Computed values

vdW-DF-C09 run on tetragonal CaHfIr(100) (P4/nmm, No. 129), slab thickness = 9.0 Å finished: work function = 2.60 eV
HSE06 hybrid DFT run on GdNiAl (P-62m), (10-10) surface, 17.7 Å film finished: work function = 2.93 eV
r2SCAN+SOC run on trigonal Ge2Te3 (P-31m, No. 162), sheet, 4-layer slab finished: work function = 5.03 eV
r2SCAN meta-GGA run on tetragonal MnFe2Ni3(101) (P4/mmm, No. 123), slab thickness = 4.8 Å finished: work function = 4.30 eV
HSE06 hybrid DFT run on orthorhombic Ir2Si(100) (Pnma, No. 62), slab thickness = 7.9 Å finished: work function = 4.96 eV
GGA-PBEsol run on orthorhombic IrCuB(100) (Fdd2, No. 43), slab thickness = 8.6 Å finished: work function = 5.10 eV
HISS run on rhombohedral Cu3Si2(10-11) (R-3m, No. 166), slab thickness = 4.6 Å finished: work function = 4.38 eV
AM05 run on cubic Sr2HgGe(110) (Fm-3m, No. 225), slab thickness = 8.2 Å finished: work function = 2.30 eV